compound; case; functional; remark; ETS relative to the separated reactants [eV]; surface reaction barrier starting from the adsorbed state [eV]; inhibitor-induced shift in transition-state energy (inhibited minus uninhibited surface, each at its best site) [eV]; reaction energy from the separated reactants to the adsorbed products [eV]; net reaction energy with reactants and products at infinite separation [eV]
amorphous HfO2 surface bearing 6.7 OH groups per nm²; "reaction O-H* + ZnEt2 → O-ZnEt* + C2H6 (ZnEt2 = diethylzinc) at a full inhibitor layer of (dimethylamino)trimethylsilane (bound by SiMe3(NMe2) + H* → SiC3H9* + C2H7N; 2.5 per nm²), less one molecule per cell,, 1.19 nm² periodic slab model"; HSE06-D3(BJ)//r2SCAN+rVV10; "not checked against measurements; one patch of a glass that a learned potential made"; -0.77; 0.36; -0.32; -2.32; -1.91